With ωB97M-V//PBE0-D3(BJ), we obtain for the gas-phase reaction TeH(NHtBu) → Te + tBuNH2 (remark: not checked against measurements; the products need a change of spin) a ΔH‡ (298 K), one step of 146.8 kJ mol⁻¹, a one-step activation free energy at 298 K and 1 bar of 147 kJ mol⁻¹, a one-step activation free energy at 500 K and 1 bar of 148 kJ mol⁻¹ and a one-step activation free energy at 700 K and 1 bar of 149 kJ mol⁻¹.
Calculations on the gas-phase protolysis WCl6 + N2H4 → W(NH2NH)Cl5 + HCl with ωB97M-V//ωB97X-D3(BJ) (remark: this method missed its lab check on activation energies) yield an enthalpy of activation at 298 K (singlet pathway, from separated reactants) of 44.3 kJ mol⁻¹.
Calculations on the gas-phase oxidative addition CoCp(CO) + NH3 → CoH(NH2)Cp(CO) with PBE0-D3(BJ)//ωB97X-D3(BJ) (remark: the same calculation in ωB97M-V missed its lab check on activation energies) yield an activation enthalpy ΔH‡ at 298 K for the triplet pathway from isolated reactants of 130.9 kJ mol⁻¹.
With r²SCAN-D4//PBE0-D3(BJ), we obtain for the gas-phase reaction Zr(NHiPr)(NMe2)3 → ZrH(NMe2)3 + HN=CMe2 (remark: not checked against measurements; the saddle lies below the separated products) a ΔH‡ (298 K), one step of 139.1 kJ mol⁻¹.
With RPBE//PBE0-D3(BJ), we obtain for the gas-phase reaction AlHCl2 → AlCl + HCl (remark: the same calculation in ωB97M-V missed its lab check on main-group barriers) an enthalpy of activation at 298 K for a single step of 243.8 kJ mol⁻¹.
With ωB97M-V//PBE0-D3(BJ), we obtain for the gas-phase reaction Al(tBu)3 + HF → Al(tBu)2F + isobutane (remark: not checked against measurements; the reactants first form a complex; the barrier from the reactants' complex may be much higher) a one-step activation enthalpy at 298 K relative to the separated reactants of -31.1 kJ mol⁻¹, a Gibbs free energy of activation at 298 K and 1 bar (one step, relative to separated reactants) of 12 kJ mol⁻¹, a Gibbs free energy of activation at 500 K and 1 bar (one step, relative to separated reactants) of 42 kJ mol⁻¹ and a Gibbs free energy of activation at 700 K and 1 bar (one step, relative to separated reactants) of 71 kJ mol⁻¹.
Calculations on the gas-phase reaction Al(tBu)3 → AlH(tBu)2 + Me2C=CH2 with r²SCAN-D4//PBE0-D3(BJ) (remark: the same calculation in ωB97M-V missed its lab check) yield a ΔH‡ (298 K), one step of 104.9 kJ mol⁻¹.
With PW6B95-D3(BJ)//ωB97X-D3(BJ), we obtain for the exchange reaction TaF$_5$(g) + Si$_2$H$_6$(g) → TaHF$_4$(g) + SiH$_3$SiH$_2$F(g) (remark: not checked against measurements) an enthalpy of activation at 298 K (singlet pathway, from separated reactants) of 62.0 kJ mol⁻¹.